First-principles data

1. AlSb, Sn_Al, +1 charge state, 1 × 10²⁰ defects per cm³, excluding phonon scattering by free carriers: PBEsol (partly with r2SCAN force constants) + T-matrix and Boltzmann transport (remark: the same calculation in r2SCAN missed its lab check on dopants that give free carriers) lattice thermal conductivity κ_L at 300 K in the mass-only approximation for defect scattering 26.1 W m-1 K-1
2. 4H-SiC (P63mc), Ca_Si, 4H structure, k site of the Si sublattice, defect charge -2, phonon-carrier scattering excluded, isotropic average: HSE06 (partly with r2SCAN force constants) + T-matrix and Boltzmann transport (remark: the same calculation in r2SCAN missed its lab check on dopants that give free carriers; the defect's scattering is probably a little low; from a small supercell, whose images affect the defect strongly) lattice contribution to the thermal conductivity at 300 K with 1 × 10¹⁷ defects per cm³ 468 W m-1 K-1, phononic thermal conductivity at 300 K with 1 × 10¹⁸ defects per cubic centimeter 442 W m-1 K-1, phonon thermal conductivity at 300 K and a defect density of 1 × 10¹⁹ cm⁻³ 348 W m-1 K-1, 300 K lattice thermal conductivity at a defect density of 1E20 cm-3 192 W m-1 K-1
3. AlN, Cl_N, isotropic average, charge-neutral defect, Cl displaced from the lattice site after relaxation: HSE06 (partly with r2SCAN force constants) + T-matrix and Boltzmann transport (remark: the same calculation in r2SCAN missed its lab check; the change in the bonds probably reaches beyond the atoms calculated) lattice contribution to the thermal conductivity at 300 K with 1 × 10¹⁷ defects per cm³ 337 W m-1 K-1, phononic thermal conductivity at 300 K with 1 × 10¹⁸ defects per cubic centimeter 315 W m-1 K-1, phonon thermal conductivity at 300 K and a defect density of 1 × 10¹⁹ cm⁻³ 229 W m-1 K-1, 300 K lattice thermal conductivity at a defect density of 1E20 cm-3 90.9 W m-1 K-1
4. GaInZnO4 (R3m), Mg_Ga, ordered host, defect charge -1, defect density 1E20/cm³, carrier scattering of phonons omitted, direction-averaged: PBEsol (partly with r2SCAN force constants) + T-matrix and Boltzmann transport (remark: the same calculation in r2SCAN missed its lab check on dopants that give free carriers; the defect's scattering is probably a little low; the real, disordered material conducts heat much less well) phonon thermal conductivity at 300 K with defect-induced force-constant changes but no mass difference 22.6 W m-1 K-1
5. β-Si3N4 (P63/m), Zr_Si, neutral defects, 1 × 10²⁰ cm⁻³, directionally averaged: r2SCAN + T-matrix and Boltzmann transport (remark: this method missed its lab check; may not be converged in the phonon mesh; this method makes the pure crystal's conductivity far too high) 300 K lattice thermal conductivity with phonon MFPs boundary-limited to 20 nm 16.7 W m-1 K-1, 300 K lattice thermal conductivity with phonon MFPs boundary-limited to 100 nm 28.8 W m-1 K-1, 300 K lattice thermal conductivity with phonon MFPs boundary-limited to 1000 nm 43.0 W m-1 K-1
6. InP, Sb_P, uncharged: HSE06 (partly with r2SCAN force constants) + T-matrix and Boltzmann transport (remark: the same calculation in r2SCAN missed its lab check) lattice contribution to the thermal conductivity at 300 K with 1 × 10¹⁷ defects per cm³ 71.3 W m-1 K-1, phononic thermal conductivity at 300 K with 1 × 10¹⁸ defects per cubic centimeter 68.2 W m-1 K-1, phonon thermal conductivity at 300 K and a defect density of 1 × 10¹⁹ cm⁻³ 53.7 W m-1 K-1, 300 K lattice thermal conductivity at a defect density of 1E20 cm-3 31.6 W m-1 K-1, lattice part of the thermal conductivity at 300 K with 1 × 10²¹ defects per cm³ 15.1 W m-1 K-1
7. MgO, Ga_Mg, charge state +1, free-carrier scattering neglected: PBEsol (partly with r2SCAN force constants) + T-matrix and Boltzmann transport (remark: the same calculation in r2SCAN missed its lab check on dopants that give free carriers; the defect's scattering is probably a little low) lattice contribution to the thermal conductivity at 300 K with 1 × 10¹⁷ defects per cm³ 54.2 W m-1 K-1, phononic thermal conductivity at 300 K with 1 × 10¹⁸ defects per cubic centimeter 54.1 W m-1 K-1, phonon thermal conductivity at 300 K and a defect density of 1 × 10¹⁹ cm⁻³ 52.7 W m-1 K-1, 300 K lattice thermal conductivity at a defect density of 1E20 cm-3 44.2 W m-1 K-1, lattice part of the thermal conductivity at 300 K with 1 × 10²¹ defects per cm³ 24.5 W m-1 K-1
8. GaN, H_i, -1 charge state, 1 × 10²⁰ defects per cm³, excluding phonon scattering by free carriers: r2SCAN + T-matrix and Boltzmann transport (remark: this method missed its lab check on dopants that give free carriers; the defect's scattering is probably a little low) κ_L (⊥ c, 300 K) 156 W m-1 K-1, c-axis lattice thermal conductivity κ_L at 300 K 163 W m-1 K-1
9. zinc-blende InAs (F-43m), vacancy on In's site, charge -3, no free-carrier scattering, 1e20 defects/cm³: PBEsol (partly with r2SCAN force constants) + T-matrix and Boltzmann transport (remark: the same calculation in r2SCAN missed its lab check on dopants that give free carriers; the defect's scattering is probably a little low; from a small supercell, whose images affect the defect strongly; the host's gap nearly or wholly closes in this functional; a lower structure may have been missed; this charge state may not be the stable one) 300 K lattice thermal conductivity with phonon MFPs boundary-limited to 20 nm 1.91 W m-1 K-1, 300 K lattice thermal conductivity with phonon MFPs boundary-limited to 100 nm 2.92 W m-1 K-1, 300 K lattice thermal conductivity with phonon MFPs boundary-limited to 1000 nm 4.47 W m-1 K-1
10. ZnO, Si_Zn, +2 charge state, 1 × 10²⁰ defects per cm³, excluding scattering by free carriers, isotropic average: HSE06 (partly with r2SCAN force constants) + T-matrix and Boltzmann transport (remark: the same calculation in r2SCAN missed its lab check on dopants that give free carriers; the defect's scattering is probably a little low) 300 K lattice thermal conductivity with phonon MFPs boundary-limited to 20 nm 8.62 W m-1 K-1, 300 K lattice thermal conductivity with phonon MFPs boundary-limited to 100 nm 15.7 W m-1 K-1, 300 K lattice thermal conductivity with phonon MFPs boundary-limited to 1000 nm 26.5 W m-1 K-1
11. α-Ga2O3 (R-3c), Ge on Ga's site, charge +1, no free-carrier scattering, 1e20 defects/cm³, averaged over directions: HSE06 (partly with r2SCAN force constants) + T-matrix and Boltzmann transport (remark: the same calculation in r2SCAN missed its lab check on dopants that give free carriers; the defect's scattering is probably a little low) phonon thermal conductivity at 300 K with defect-induced force-constant changes but no mass difference 14.4 W m-1 K-1
12. zinc-blende GaAs (F-43m), Co on Ga's site, charge -1, 3 unpaired electrons, no free-carrier scattering, 1e20 defects/cm³: r2SCAN + T-matrix and Boltzmann transport (remark: this method missed its lab check on dopants that give free carriers; the defect's scattering is probably a little low; leaves out scattering by the defect's spin or reorientation; the change in the bonds probably reaches beyond the atoms calculated) 300 K lattice thermal conductivity with phonon MFPs boundary-limited to 20 nm 6.81 W m-1 K-1, 300 K lattice thermal conductivity with phonon MFPs boundary-limited to 100 nm 15.1 W m-1 K-1, 300 K lattice thermal conductivity with phonon MFPs boundary-limited to 1000 nm 27.7 W m-1 K-1
13. α-Al2O3 (R-3c), Sn on Al's site, charge -1, no free-carrier scattering, 1e20 defects/cm³, averaged over directions: r2SCAN + T-matrix and Boltzmann transport (remark: this method missed its lab check on dopants that give free carriers; may not be converged in the phonon mesh) lattice thermal conductivity κ_L at 300 K in the mass-only approximation for defect scattering 30.2 W m-1 K-1
14. zinc-blende BP (F-43m), In on B's site, neutral, 1e20 defects/cm³: HSE06 (partly with r2SCAN force constants) + T-matrix and Boltzmann transport (remark: the same calculation in r2SCAN missed its lab check; from a small supercell, whose images affect the defect strongly) lattice thermal conductivity κ_L at 300 K in the mass-only approximation for defect scattering 151 W m-1 K-1, phonon thermal conductivity at 300 K with defect-induced force-constant changes but no mass difference 258 W m-1 K-1
15. C (Fd-3m), Co_i, charge state -1, free-carrier scattering neglected: PBEsol (partly with r2SCAN force constants) + T-matrix and Boltzmann transport (remark: the same calculation in r2SCAN missed its lab check on dopants that give free carriers; from a small supercell, whose images affect the defect strongly) lattice contribution to the thermal conductivity at 300 K with 1 × 10¹⁷ defects per cm³ 2280 W m-1 K-1, phononic thermal conductivity at 300 K with 1 × 10¹⁸ defects per cubic centimeter 2070 W m-1 K-1, phonon thermal conductivity at 300 K and a defect density of 1 × 10¹⁹ cm⁻³ 1250 W m-1 K-1, 300 K lattice thermal conductivity at a defect density of 1E20 cm-3 377 W m-1 K-1
16. diamond cubic Si (Fd-3m), N on Si's site, charge +1, no free-carrier scattering: HSE06 (partly with r2SCAN force constants) + T-matrix and Boltzmann transport (remark: the same calculation in r2SCAN missed its lab check on dopants that give free carriers) lattice contribution to the thermal conductivity at 300 K with 1 × 10¹⁷ defects per cm³ 174 W m-1 K-1, phononic thermal conductivity at 300 K with 1 × 10¹⁸ defects per cubic centimeter 173 W m-1 K-1, phonon thermal conductivity at 300 K and a defect density of 1 × 10¹⁹ cm⁻³ 165 W m-1 K-1, 300 K lattice thermal conductivity at a defect density of 1E20 cm-3 129 W m-1 K-1, lattice part of the thermal conductivity at 300 K with 1 × 10²¹ defects per cm³ 74.8 W m-1 K-1
17. bromellite (BeO), Ge_Be, neutral defects, 1 × 10²⁰ cm⁻³, directionally averaged: HSE06 (partly with r2SCAN force constants) + T-matrix and Boltzmann transport (remark: the same calculation in r2SCAN missed its lab check) 300 K lattice thermal conductivity with phonon MFPs boundary-limited to 20 nm 41.0 W m-1 K-1, 300 K lattice thermal conductivity with phonon MFPs boundary-limited to 100 nm 79.0 W m-1 K-1, 300 K lattice thermal conductivity with phonon MFPs boundary-limited to 1000 nm 108 W m-1 K-1
18. rutile SnO2 (P42/mnm), Sc on Sn's site, charge -1, no free-carrier scattering, 1e20 defects/cm³, averaged over directions: PBEsol (partly with r2SCAN force constants) + T-matrix and Boltzmann transport (remark: the same calculation in r2SCAN missed its lab check on dopants that give free carriers; the defect's scattering is probably a little low) phonon thermal conductivity at 300 K with defect-induced force-constant changes but no mass difference 35.5 W m-1 K-1
19. zinc-blende GaP (F-43m), C on Ga's site, charge -1, C relaxed off the site, no free-carrier scattering, 1e20 defects/cm³: PBEsol (partly with r2SCAN force constants) + T-matrix and Boltzmann transport (remark: the same calculation in r2SCAN missed its lab check on dopants that give free carriers; from a small supercell, whose images affect the defect strongly) lattice thermal conductivity κ_L at 300 K in the mass-only approximation for defect scattering 65.4 W m-1 K-1
20. c-BAs, Mo_B, net charge: +1, unpaired electrons: 2, free-carrier scattering omitted: PBEsol (partly with r2SCAN force constants) + T-matrix and Boltzmann transport (remark: the same calculation in r2SCAN missed its lab check on dopants that give free carriers; leaves out scattering by the defect's spin or reorientation; rough, as it's largely extrapolated to long waves; from a small supercell, whose images affect the defect strongly) lattice part of the thermal conductivity at 300 K with 1 × 10²¹ defects per cm³ 32.6 W m-1 K-1
21. c-BN, Hf_B, charge state +1, free-carrier scattering neglected: r2SCAN + T-matrix and Boltzmann transport (remark: this method missed its lab check on dopants that give free carriers; the defect's scattering is probably a little low) lattice contribution to the thermal conductivity at 300 K with 1 × 10¹⁷ defects per cm³ 809 W m-1 K-1, phononic thermal conductivity at 300 K with 1 × 10¹⁸ defects per cubic centimeter 774 W m-1 K-1, phonon thermal conductivity at 300 K and a defect density of 1 × 10¹⁹ cm⁻³ 605 W m-1 K-1, 300 K lattice thermal conductivity at a defect density of 1E20 cm-3 251 W m-1 K-1, lattice part of the thermal conductivity at 300 K with 1 × 10²¹ defects per cm³ 52.0 W m-1 K-1
22. zinc blende GeSi (F-43m), B_i, ordered approximant, net defect charge +1 e, 1×10²⁶ defects/m³, e-ph scattering omitted: HSE06 (partly with r2SCAN force constants) + T-matrix and Boltzmann transport (remark: the same calculation in r2SCAN missed its lab check on dopants that give free carriers; from a small supercell, whose images affect the defect strongly; the real, disordered material conducts heat much less well) 300 K lattice thermal conductivity with phonon MFPs boundary-limited to 20 nm 8.02 W m-1 K-1, 300 K lattice thermal conductivity with phonon MFPs boundary-limited to 100 nm 17.5 W m-1 K-1, 300 K lattice thermal conductivity with phonon MFPs boundary-limited to 1000 nm 40.8 W m-1 K-1
23. GaSb, Sn_Ga, +1 charge state, 1 × 10²⁰ defects per cm³, excluding phonon scattering by free carriers: HSE06 (partly with r2SCAN force constants) + T-matrix and Boltzmann transport (remark: the same calculation in r2SCAN missed its lab check on dopants that give free carriers) lattice thermal conductivity κ_L at 300 K in the mass-only approximation for defect scattering 34.7 W m-1 K-1
24. AlAs, Sb_Al, uncharged: r2SCAN + T-matrix and Boltzmann transport (remark: this method missed its lab check) lattice contribution to the thermal conductivity at 300 K with 1 × 10¹⁷ defects per cm³ 99.3 W m-1 K-1, phononic thermal conductivity at 300 K with 1 × 10¹⁸ defects per cubic centimeter 91.6 W m-1 K-1, phonon thermal conductivity at 300 K and a defect density of 1 × 10¹⁹ cm⁻³ 62.0 W m-1 K-1, 300 K lattice thermal conductivity at a defect density of 1E20 cm-3 23.3 W m-1 K-1, lattice part of the thermal conductivity at 300 K with 1 × 10²¹ defects per cm³ 6.53 W m-1 K-1